* Nb2AlC MAX phase [P63/mmc], (10-10) surface, 8.1 Å film: PBE γ_surf 2.77 J m-2
* (11-20) WSiC2 surface [R3m], 9.3 Å film: PBEsol (remark: doubtful: it includes the strain energy of another functional's geometry) γ_surf 2.20 J m-2
* InGaAlSb3 [Imm2], (100) surface, 4.4 Å film: PBE+D3 (remark: doubtful: it includes the strain energy of another functional's geometry) γ_surf 0.51 J m-2
* (0001) LiAg3 surface [P63/mmc], 11.7 Å film: r2SCAN γ_surf 0.85 J m-2
* MnFe2 [Fmmm], (001) surface, 18.1 Å film: MEAM (force field) γ_surf 2.31 J m-2
* (110) Co2ZnSn surface [P4/mmm], 4.3 Å film: PBE (remark: doubtful: it includes the strain energy of another functional's geometry) γ_surf 0.88 J m-2
* (100) Mg5Zn2O7 surface [C2/m], 9.4 Å film: PBE (remark: doubtful: it includes the strain energy of another functional's geometry) γ_surf 1.16 J m-2
* (111) PtAg3 surface [Pm-3m], 4.6 Å film: EAM (force field) γ_surf 1.23 J m-2
* (010) Ga2GeSiO7 surface [Cm], 12.2 Å film: LDA (remark: doubtful: it includes the strain energy of another functional's geometry) γ_surf 1.84 J m-2
* (11-20) CdHgBeTe3 surface [P3m1], 8.9 Å film: SevenNet-l3i5+D3(BJ) (machine-learned potential) γ_surf 0.26 J m-2
* (110) AgNiAl surface [I4mm], 6.4 Å film: r2SCAN (remark: doubtful: it includes the strain energy of another functional's geometry) γ_surf 1.38 J m-2
* (0001) hexagonal niobium disilicide surface, 4.4 Å film: LDA (remark: doubtful: it includes the strain energy of another functional's geometry) γ_surf 2.46 J m-2
* (110) Cd3SSe2 surface [Cmc21], 4.2 Å film: PBE γ_surf 0.21 J m-2
* CuPt-ordered In2PAs [R3m], (11-20) surface, 8.5 Å film: SCAN (remark: doubtful: it includes the strain energy of another functional's geometry) γ_surf 0.61 J m-2
* CdGePAs [R3m], (11-20) surface, 10.2 Å film: r2SCAN γ_surf 0.27 J m-2
* (110) thortveitite-type indium disilicate surface, 10.3 Å film: LDA γ_surf 1.09 J m-2